{"formula": "Pt2SnS4Se2", "sg": "P3m1, No. 156", "case": "neutral sulfur vacancy (site 3 of 4), 36-atom simulation cell", "xc": "HSE06+D3", "calculated widest gap near the Fermi level [eV]": 1.435, "calculated gap between filled and empty levels [eV]": 1.435}
{"formula": "Hf3VC4", "sg": "Pm-3m", "xc": "BEEF-vdW", "density of states within about 0.4 eV of the Fermi level [states/eV per atom]": 0.367}
{"formula": "intermetallic Ti3Ir2NiGa3", "sg": "P-62m, No. 189", "xc": "vdW-DF-cx", "density of states within about 0.2 eV of the Fermi level [states/eV per atom]": 0.339}
{"formula": "Ge6TeSe5", "sg": "Cm, No. 8", "case": "neutral selenium vacancy (site 3 of 3), 36-atom simulation cell", "xc": "BLYP", "calculated gap between filled and empty levels [eV]": 0.098}
{"formula": "Mg3Cd2Zn3O8", "sg": "Pm", "case": "Li substituting for Zn (site 3 of 3), 1 in 6", "xc": "HSE", "remark": "doubtful: it includes the strain energy of another functional's geometry", "substitution energy [eV]": 2.16}
{"formula": "BaAg2Ge2 (barium silver germanide)", "sg": "I4/mmm, No. 139", "xc": "HSE", "remark": "doubtful: it includes the strain energy of another functional's geometry", "formation energy [eV/atom]": -0.34}
{"formula": "intermetallic Y3NiIn2Ga3", "sg": "P-62m, No. 189", "xc": "MACE-MPA-0 (machine-learned potential)", "shear modulus (Hill average) [GPa]": 31.09, "Young's modulus (Hill average) [GPa]": 81.07, "elastic constant C11 [GPa]": 88.98, "elastic constant C12 [GPa]": 49.11, "elastic constant C13 [GPa]": 59.27, "elastic constant C33 [GPa]": 117.1}
{"formula": "TiTaAl2", "sg": "P4/mmm", "case": "Ga substituting for Al, 1 in 16", "xc": "r²SCAN", "lattice constant a [Å]": 3.974, "lattice constant c [Å]": 4.094, "mean distance from the doped site to its 12 nearest neighbours [Å]": 2.839, "change in volume per atom [%]": -0.192}
{"formula": "Ca2AgBiSe4 (calcium silver bismuth selenide)", "sg": "P2/m, No. 10", "case": "neutral calcium vacancy (site 2 of 2), 32-atom simulation cell", "xc": "r²SCAN", "mean outward shift of the defect site's first shell of neighbours [Å]": 0.208, "largest shift of a host atom [Å]": 0.263}
{"formula": "MgPt5As (magnesium platinum arsenide)", "sg": "P4/mmm, No. 123", "case": "lithium atom occupying a magnesium lattice site, substituted fraction x = 1/4", "xc": "OFR2", "substitution energy [eV]": 1.12}
{"formula": "2H-WS2", "sg": "P6_3/mmc, No. 194", "case": "aluminum atom occupying a tungsten lattice site, 12.5% Al-doped", "xc": "DFT-LDA", "calculated widest gap near the Fermi level [eV]": 0.589, "calculated gap between filled and empty levels [eV]": 0.000, "experiment": "undoped WS2 (P63/mmc): band gap = 1.35 eV (indirect)"}
{"formula": "SrFeOsO6 (strontium iron osmium oxide)", "sg": "P312, No. 149", "xc": "DFT-LDA", "remark": "doubtful: it includes the strain energy of another functional's geometry", "formation energy [eV/atom]": -1.92}
{"formula": "intermetallic TaNbMo2(0 1 0)", "sg": "Cmm2, No. 35", "case": "film 11.4 angstroms in thickness", "xc": "HSE12s+SOC", "remark": "doubtful: it includes the strain energy of another functional's geometry", "surface energy [J/m2]": 2.86}
{"formula": "TiTaSi", "sg": "P4/nmm", "xc": "PET-MAD-S 1.6 (machine-learned potential)", "elastic constant C44 [GPa]": 79.48, "Poisson's ratio (Hill average)": 0.301}
{"formula": "LaAuS2 (lanthanum gold sulfide)", "sg": "Pbcm, No. 57", "case": "arsenic atom occupying a sulfur lattice site (5-fold site), substituted fraction x = 1/16", "xc": "r2SCAN0", "calculated gap between filled and empty levels [eV]": 1.426, "net spin moment of the cell [μB]": 1, "largest spin moment on one atom [μB]": 0.311}
{"formula": "Ga6In2Se7S", "sg": "Cm, No. 8", "case": "ultrathin sheet, layer number N = 1", "xc": "PBEsol+D3(BJ)", "remark": "doubtful", "electron affinity [eV]": 3.83}